Computed values

tetragonal BaPd2Bi2 in I4/mmm, #139 was studied in r2SCAN+rVV10, where its R at λ = 450 nm equals 40 %, its R at λ = 550 nm equals 52 %, its R at λ = 633 nm equals 51 % and its R at λ = 650 nm equals 52 %.
monoclinic CuCrTe4 in C2/m, #12 was studied in r2SCAN+rVV10, where its total magnetic moment per atom equals 0.00 μB per atom.
C12H25Cl3CuN4 in R3 was studied in r2SCAN+rVV10 shifted to the HSE06 gap, where its long-wavelength refractive index equals 1.68, its high-frequency dielectric constant equals 2.83, its n(589 nm) equals 1.71, its static electronic birefringence equals 0.054, its Δn at 589 nm equals 0.077 and its Abbe number equals 26.
Within r2SCAN+rVV10, monoclinic CsCuScCl5 in C2/c, #15 is found to have a conduction-band effective mass of 1.90 mₑ.
Within r²SCAN, trigonal PrGeBO5 in P31, #144 is found to have a B 2p PDOS per atom integrated over occupied states of 1.0, a band center ε_2p − E_VBM of occupied B states of -5.56 eV, an O 2p PDOS per atom integrated over occupied states of 4.9 and a band center ε_2p − E_VBM of occupied O states of -2.60 eV.
Within r²SCAN, tetragonal Y5Pt2In in I4/mcm, #140 is found to have a DOS(E_F) of 0.99 per eV per atom.
Rh2ZnSn2 in P4/mbm was studied in r²SCAN, where its 11 component of the elastic stiffness tensor in Voigt notation equals 176 GPa, its 12 component of the elastic stiffness tensor in Voigt notation equals 122 GPa, its 13 component of the elastic stiffness tensor in Voigt notation equals 131 GPa, its 33 component of the elastic stiffness tensor in Voigt notation equals 175 GPa, its 44 component of the elastic stiffness tensor in Voigt notation equals 68.1 GPa and its 66 component of the elastic stiffness tensor in Voigt notation equals 54.2 GPa.
The 119Sn Mössbauer spectrum of triclinic CsRbSnTe3 in P-1, #2 was studied in r2SCAN+rVV10, where its δ(Sn) relative to CaSnO3 or SnO2 equals 1.75 mm/s, its nuclear quadrupole splitting of Sn equals -1.01 mm/s, its main component V_zz of the EFG tensor at Sn equals 10.7 ×10²¹ V/m² and its η_Q(Sn) equals 0.93.
rhombohedral Ca2La2Rh3 in R-3m, #166 was studied in r²SCAN, where its 11 component of the elastic stiffness tensor in Voigt notation equals 83.2 GPa, its 12 component of the elastic stiffness tensor in Voigt notation equals 48.1 GPa, its 13 component of the elastic stiffness tensor in Voigt notation equals 52.9 GPa, its 33 component of the elastic stiffness tensor in Voigt notation equals 67.9 GPa, its 44 component of the elastic stiffness tensor in Voigt notation equals 31.4 GPa and its 14 component of the elastic stiffness tensor in Voigt notation equals 16.1 GPa.
tetragonal K4U3S10 in I4mm, #107 was studied in r2SCAN+rVV10, where its net spin moment μ_S from a spin-orbit calculation equals 0.16 μB per formula unit.
Within r²SCAN, orthorhombic CuInZrTe2S in Cmcm, #63 is found to have a Cu 3d PDOS per atom integrated over occupied states of 9.7, a band center ε_3d − E_VBM of occupied Cu states of -2.84 eV, an In 5s PDOS per atom integrated over occupied states of 1.8, a band center ε_5s − E_VBM of occupied In states of -3.77 eV, an In 5p PDOS per atom integrated over occupied states of 1.1 and a Zr 4d PDOS per atom integrated over occupied states of 2.9.
Within r²SCAN, Pd8Si2As in C2/m is found to have an ε_2 at 0.5 eV excluding the intraband (Drude) term of 51, an ε_2 at 0.75 eV excluding the intraband (Drude) term of 30, an ε_2 at 1 eV excluding the intraband (Drude) term of 26, an ε_2 at 1.25 eV excluding the intraband (Drude) term of 22, an ε_2 at 1.5 eV excluding the intraband (Drude) term of 20 and an ε_2 at 2 eV excluding the intraband (Drude) term of 18.